DFT results

## monoclinic La11Ni4Ge6 [C2/m]
r2SCAN results
mean interband ε2 from 800 to 2500 nm: 28

## Ra2CmF8 [C2/m]
r2SCAN results
mean electron effective mass: 6.40 electron masses

## CsHgNpS3 [Cmcm]
r2SCAN+rVV10 shifted to the HSE06 gap results
calculated onset above band gap: 0.80 eV
onset of direct absorption at 10 per μm: 2.53 eV
direct absorption at 589 nm: 0.67 per μm
efficiency of an ideal solar cell 0.5 μm thick by direct absorption: 20.5 %

## orthorhombic La2Pd2Ga [Immm]
r2SCAN results
unscreened plasma energy of free electrons: 3.80 eV
least unscreened plasma energy over polarisations: 3.62 eV
lowest plasmon: 11.17 eV
plasmonic quality −ε1/ε2 at 633 nm: 0.17
sunlight absorbed by an opaque piece: 43 %
daylight through a 10 nm film: 30 %

## triclinic Tl2HgUI6 [P1]
HSE06 results
calculated band gap: 2.30 eV

## orthorhombic Ba3Au2Al9 [Immm]
r2SCAN results
shear modulus: 36.0 GPa
Young's modulus: 87.5 GPa
Poisson ratio: 0.21
density: 5.11 g/cm³
hydrostatic bulk modulus: 47.7 GPa
universal anisotropy index: 0.47

## rhombohedral La2ZrCo9 [R-3m]
r2SCAN results
field gradient Vzz (La): -10.9 ×10²¹ V/m²
field gradient's asymmetry (La): 0.00
quadrupole coupling size (La): 54.2 MHz
highest NQR line (La): 11.6 MHz
field gradient Vzz (Zr): 7.78 ×10²¹ V/m²
field gradient's asymmetry (Zr): 0.00

## tetragonal La2CoAuC [P4/mmm]
r2SCAN results
formation energy: -0.48 eV per atom

## trigonal Rb3TlZn2F8 [P-3m1]
r2SCAN results
volume: 20.1 Å³ per atom

## orthorhombic K2UAs2O9 [Pmmn]
r2SCAN results
electrons per atom (filled shells, K 3p): 6.0
band centre from the valence band top (filled shells, K 3p): -10.82 eV
electrons per atom (filled shells, U 6d): 1.7
band centre from the valence band top (filled shells, U 6d): -2.99 eV
electrons per atom (filled shells, U 5f): 2.6
band centre from the valence band top (filled shells, U 5f): -1.43 eV

## monoclinic Cu2NpBr6 [P2_1/c]
r2SCAN+U+rVV10 results
calculated band gap: 1.38 eV

## tetragonal Y9Mg5Ni4 [P4/mmm]
r2SCAN results
electrons per atom (filled shells, Y 4d): 2.3
band centre from the Fermi level (filled shells, Y 4d): -1.57 eV
electrons per atom (filled shells, Ni 3d): 8.9
band centre from the Fermi level (filled shells, Ni 3d): -1.89 eV

## Hf2Pd9Pt [P4/mmm]
r2SCAN results
interband ε2 (0.5 eV): 46
interband ε2 (0.75 eV): 34
interband ε2 (1 eV): 29
interband ε2 (1.25 eV): 31
interband ε2 (1.5 eV): 26
interband ε2 (2 eV): 32

## monoclinic SrSe2F10 [C2/c]
r2SCAN+rVV10 results
elastic constant (C46): 8.1 GPa

## monoclinic Hg3Te2I2 [C2/c]
r2SCAN+rVV10 results
calculated band gap: 1.77 eV
experimental value: band gap = 2.1 eV (monoclinic)

## hexagonal Y3Sc3IrSi2 [P-62m]
r2SCAN results
states at the Fermi level per eV per atom of its element (Y 4d): 0.73
states at the Fermi level per eV per atom of its element (Sc 3d): 0.87
states at the Fermi level per eV per atom of its element (Ir 5d): 0.34
states at the Fermi level per eV per atom of its element (Si 3p): 0.14